Calculated properties

* Sr3Mn2IrO9 in P-3m1: HSE06 hybrid DFT sizes of the largest moments within atomic spheres (Mn) 3.36 μB, sizes of the largest moments within atomic spheres (Ir) 1.05 μB, sizes of the largest moments within atomic spheres (O) 0.15 μB
* VOF in P2/m: HSE06 hybrid DFT sizes of the largest moments within atomic spheres (V) 1.58 μB
* NiB2O4 in I-42d: HSE06 hybrid DFT sizes of the largest moments within atomic spheres (Ni) 1.71 μB
* MnCr3(PO4)4 in Pm: HSE06 hybrid DFT sizes of the largest moments within atomic spheres (Mn) 3.27 μB, sizes of the largest moments within atomic spheres (Cr) 2.42 μB
* KTlUCl6 in P-31c: HSE06 hybrid DFT sizes of the largest moments within atomic spheres (U) 1.88 μB
* O5PW in Pna2_1, No. 33: HSE06 hybrid DFT sizes of the largest moments within atomic spheres (W) 0.39 μB
* MnO9P3Tl in Pnma, No. 62: HSE06 hybrid DFT sizes of the largest moments within atomic spheres (Mn) 4.26 μB
* CCrNa2O7P in P2_1/m, No. 11: HSE06 hybrid DFT sizes of the largest moments within atomic spheres (Cr) 2.49 μB